According to r²SCAN+U, trirutile MnSb$_{2}$O$_{6}$ has a density-of-states mass of conduction electrons of 0.30 m_0, an electron effective density of states (Nc) at 300 K of 4.2e+18 per cm³, an energy separation to the next conduction band of the same spin of 2.00 eV, a valence-band hole effective mass of 8.5 m_0, a hole density-of-states effective mass of 9.5 m_0 and a valence band effective density of states N$_{v}$ at 300 K of 7.3e+20 per cm³.